{"formula": "NbV₂Si₆", "sg": "C222", "xc": "SOGGA", "near-Fermi-level density of states (DOS, window half-width ≈ 0.2 eV) [states/eV per atom]": 0.505}
{"formula": "Sn₄C₅", "sg": "C2/m", "case": "at the lattice parameters of Sn₄N₅", "xc": "GGA-PBEsol", "near-Fermi-level density of states (DOS, window half-width ≈ 0.2 eV) [states/eV per atom]": 0.539}
{"formula": "TaCo", "sg": "Pm3̄m", "xc": "DFT-LDA", "remark": "not the ground state", "near-Fermi-level density of states (DOS, window half-width ≈ 0.2 eV) [states/eV per atom]": 1.446, "average electron speed at the Fermi level [10⁵ m/s]": 3.725, "maximum local spin moment [μB]": 0.000}
{"formula": "MnRuSi₄", "sg": "P4/mmm", "xc": "GGA-PBEsol", "remark": "doubtful", "near-Fermi-level density of states (DOS, window half-width ≈ 0.2 eV) [states/eV per atom]": 0.453}
{"formula": "HfTaSeTe3", "sg": "Pm", "case": "+2% biaxial strain in the (001) plane", "xc": "DFT-LDA", "near-Fermi-level density of states (DOS, window half-width ≈ 0.2 eV) [states/eV per atom]": 0.514}
{"formula": "In₃Te₂S₂", "sg": "C2/m", "xc": "DFT-LDA", "near-Fermi-level density of states (DOS, window half-width ≈ 0.2 eV) [states/eV per atom]": 0.195}
{"formula": "SnHfWS₆", "sg": "P3m1", "xc": "r2SCAN+rVV10", "near-Fermi-level density of states (DOS, window half-width ≈ 0.2 eV) [states/eV per atom]": 0.187}
{"formula": "Mg₃YLu₂Ir₂Au", "sg": "Amm2", "xc": "HSE", "near-Fermi-level density of states (DOS, window half-width ≈ 0.2 eV) [states/eV per atom]": 0.424}